Computed values

When P substituting for Se (site 7 of 8) in Ta3MoSe8 in Cm (12.5% P) is calculated with r²SCAN, the density of states N(E) averaged over approximately EF ± 0.4 eV is 0.512 states/eV per atom.

We ran PBE on an atomically thin sheet of Pt2Se3S and found that its E_f is -0.40 eV/atom.

When a Ga dopant on a Ge site (Ga_Ge) (6-fold site) in orthorhombic Ge3Si3N8 in Imm2 (1 in 6) is calculated with r²SCAN (remark: doubtful), the M_tot per cell is 0.459 μ_B and the largest atomic spin magnetic moment is 0.079 μ_B.

When ScNbGa2Sb2 in Pm is calculated with PBEsol, the density of states N(E) averaged over approximately EF ± 0.4 eV is 0.429 states/eV per atom.

When a neutral Mo monovacancy (V_Mo) (next to 3 S and 3 Te) in trigonal Mo2STe3 in P3m1 (24-atom cell) is calculated with rev-vdW-DF2, the mean radial displacement of the defect's first coordination shell (positive outward) is -0.025 Å and the largest atomic shift in the host crystal is 0.158 Å.

We ran r²SCAN on rhombohedral RbLuOS in R3m and found that its conduction-band effective mass is 0.40 m_0.

We ran r2SCAN+D3(BJ) on a vanadium dopant on a Sn site in monoclinic SnGe2O6 in C2/c (1 in 4) and found that its M_tot per cell is 1 μ_B and its largest atomic spin magnetic moment is 0.750 μ_B.

We ran PBE on orthorhombic Ba2Ca2TiRuO8 in Amm2 and found that its average distance between Ti and its 6 nearest neighbours is 1.982 Å.

We ran PBE on a P dopant on a Se site (P_Se) (site 2 of 2) in rhombohedral Cd5Se2Te3 in R3m (25% P) and found that its theoretical energy gap between occupied and unoccupied states is 0.000 eV.

When Cl substituting for Se (next to 3 Mo) in WMo3S5Se3 in Pm (1 in 6) is calculated with PBE+D3(BJ), the lattice constant a is 5.526 Å, the lattice parameter b is 3.192 Å, the cell parameter along the c axis is 12.36 Å, the mean distance between the dopant and its 3 nearest neighbours is 2.526 Å and the ΔV/V (per-atom volumes) is -0.508 %.

When an atomically thin sheet of trigonal ZrSeTe in P3m1 (3 layers) is calculated with r²SCAN (remark: doubtful), the work function φ is 5.07 eV.

When the (100) surface of Sn2SSe in Pmn21 (4.1 Å film) is calculated with HSE06, the theoretical minimum direct energy gap is 1.585 eV.

When TiSnSe4 in Imma is calculated with PBE, the density of states N(E) averaged over approximately EF ± 0.4 eV is 0.348 states/eV per atom.

When cubic magnesium zinc aluminum oxide (MgZnAl4O8) in F-43m is calculated with LDA, the polycrystalline transverse sound velocity is 5.044 km/s and the Debye characteristic temperature from elastic data is 799.0 K.

When a neutral Si-on-Ge antisite (site 2 of 4) in Ge4Si in C2/m (30-atom cell, Si-rich) is calculated with LDA, the ΔEf is 0.06 eV.

We ran PBE+D3(BJ) on Td-tungsten ditelluride and found that its density of states N(E) averaged over approximately EF ± 0.4 eV is 0.289 states/eV per atom.

We ran LDA on orthorhombic titanium monosilicide(010) in Cmmm (12.5 Å film) (remark: doubtful: it includes the strain energy of another functional's geometry) and found that its surface formation energy is 1.49 J m⁻².

We ran PBEsol on In substituting for Sn in BaSnF6 in R-3 (1 in 4) and found that its lattice constant a is 6.225 Å, its cell parameter along the c axis is 15.87 Å, its mean distance between the dopant and its 6 nearest neighbours is 2.063 Å and its ΔV/V (per-atom volumes) is 1.149 %.

We ran SevenNet-l3i5 (machine-learned potential) on a neutral Hf vacancy (site 1 of 4) in Hf2CN in P2/m (24-atom cell, from the pure elements) and found that its ΔEf is 5.10 eV.

When a neutral Al monovacancy (V_Al) in YAP (yttrium orthoaluminate) (40-atom cell) is calculated with r²SCAN, the mean radial displacement of the defect's first coordination shell (positive outward) is 0.137 Å and the largest atomic shift in the host crystal is 0.194 Å.

We ran PBEsol on rhombohedral SnSi4C5 in R3m and found that its lattice constant a is 3.173 Å and its cell parameter along the c axis is 39.21 Å.

When rhombohedral BaZrPI in R3m is calculated with PBEsol, the lattice constant a is 4.064 Å, the cell parameter along the c axis is 23.57 Å, the crystal density is 5.711 g/cm^3, the average nearest-neighbor distance is 2.831 Å and the shortest interatomic distance d_min is 2.585 Å.

When I substituting for Te in a sheet of BiSbSe2Te (25% I) is calculated with PBE+D3 (remark: doubtful), the M_tot per cell is 0.043 μ_B and the largest atomic spin magnetic moment is 0.007 μ_B.

We ran HSE06 on an atomically thin sheet of hafnium diselenide and found that its ionisation energy is 5.91 eV.

When a P dopant on a C site (P_C) in hexagonal NbMo2CN2 in P-6m2 (1 in 4) is calculated with PBEsol, the density of states N(E) averaged over approximately EF ± 0.4 eV is 0.307 states/eV per atom.

We ran r2SCAN+D4 on an atomically thin sheet of calcium cadmium bromide (CaCdBr4) and found that its ionisation energy is 7.82 eV.

When Ni2GeSi in P21/m is calculated with r2SCAN+rVV10 (remark: doubtful: it includes the strain energy of another functional's geometry), the E_f is -0.38 eV/atom.

When Zr substituting for Hf (site 1 of 2) in Hf2Ti2NbN5 in R3m (16.7% Zr) is calculated with LDA, the density of states N(E) averaged over approximately EF ± 0.4 eV is 0.376 states/eV per atom.

We ran PBE on hexagonal Na6SbBi(11-20) in P-6m2 (5.4 Å film) and found that its electron affinity is 2.56 eV.

When trigonal diniobium carbide(11-20) in P-3m1 (6.3 Å film) is calculated with PBE, the surface formation energy is 3.05 J m⁻².

We ran LDA on an atomically thin sheet of orthorhombic tungsten molybdenum telluride (WMoTe4) in Pmn21 (2 layers) and found that its density of states N(E) averaged over approximately EF ± 0.2 eV is 0.211 states/eV per atom.

When orthorhombic HZO(100) in Pmmn (5.4 Å film) is calculated with PBEsol, the ionisation energy is 4.69 eV.